Diethylzinc adsorbed on a full inhibitor layer of butanethiol (bound by BuSH + OH* → C4H9S* + H2O; 3.3 per nm²) on amorphous HfO2 with 6.7 OH per nm² (1.19 nm² cell) was studied in transition-state theory on optB88-vdW//r2SCAN+rVV10 (remark: not checked against measurements; one patch of a glass that a learned potential made; with estimated vibrations), where its Arrhenius E_des for intact molecular desorption at 250 °C equals 0.69 eV, its common logarithm of k_des in s⁻¹ for the molecularly adsorbed species leaving intact at 150 °C equals 10.2, its common logarithm of k_des in s⁻¹ for the molecularly adsorbed species leaving intact at 250 °C equals 11.8 and its common logarithm of k_des in s⁻¹ for the molecularly adsorbed species leaving intact at 350 °C equals 12.8.
Within rev-vdW-DF2//r2SCAN+rVV10, the reaction AlH3(NMe3) → AlH3* + NMe3* (AlH3(NMe3) = trihydrido(trimethylamine)aluminium) at a full inhibitor layer of aniline (bound by aniline → C6H6N* + ½ H2; 4.5 per nm²) on clean TiN(100) (1.78 nm² surface unit cell) (remark: not checked against measurements; a higher saddle may lie on the way; from a constrained structure, not a true saddle; its electronic state is in doubt; the inhibitors move aside, over an unknown barrier) is found to have an activation barrier from the adsorbed state of 2.64 eV.
The reaction SiMe2(tBu)(NMe2) → C8H20NSi* + H* (by C-H scission; SiMe2(tBu)(NMe2) = (tert-butyl)(dimethylamino)dimethylsilane) on clean W(110) (lateral cell area 1.13 nm², under 10 Pa of gas) was studied in transition-state theory on optB88-vdW//r2SCAN+rVV10 (remark: r2SCAN+rVV10 missed its lab check on sticking probabilities; assumes that the H is carried off), where its log10 of the net rate per site in s⁻¹ at 150 °C, ignoring competing reactions equals 3.9, its log10 of the net rate per site in s⁻¹ at 250 °C, ignoring competing reactions equals 2.6, its log10 of the net rate per site in s⁻¹ at 350 °C, ignoring competing reactions equals 1.7 and its log10 of the net rate per site in s⁻¹ at 450 °C, ignoring competing reactions equals 1.0.
Within optB88-vdW//r2SCAN+rVV10, H2 adsorbed on a full inhibitor layer of dichlorodimethylsilane (bound by SiMe2Cl2 + H* → SiC2H6Cl* + HCl; 2.8 per nm²) on amorphous SiO2 with 4.1 OH per nm² (1.45 nm² cell) (remark: r2SCAN+rVV10 missed its lab check on layers' densities and losses; one patch of a glass that a learned potential made; the slab has a lower form) is found to have a ΔE_ads for the molecularly adsorbed state (negative = stable) of -0.11 eV.
The reaction CCTBA → Co2(CO)5(C6H10)* + CO* (CCTBA = dicobalt hexacarbonyl tert-butylacetylene) at a full inhibitor layer of aniline (bound by aniline → C6H6N* + ½ H2; 1.9 per nm²) on clean Ru(0001) (lateral cell area 1.57 nm², under 10 Pa of gas) was studied in transition-state theory on rev-vdW-DF2//r2SCAN+rVV10 (remark: not checked against measurements; from a constrained structure, not a true saddle; other bonds change too; the top may be a constrained point on the way into the layer; with estimated vibrations), where its log10 of the rate constant of the reverse reaction in s⁻¹ at 250 °C equals -17.7.
The reaction [C4H9S]* + AlH3(NMe3) → H* + [C4H9S]AlH2(NMe3) (AlH3(NMe3) = trihydrido(trimethylamine)aluminium) at a full inhibitor layer of butanethiol (bound by BuSH → C4H9S* + ½ H2; 6.1 per nm²), less one molecule per cell, on clean Cu(111) (1.48 nm² surface unit cell) was studied in rev-vdW-DF2//r2SCAN+rVV10 (remark: not checked against measurements; the top may be a constrained point on the way into the layer), where its transition-state energy relative to the separated reactants equals 0.09 eV.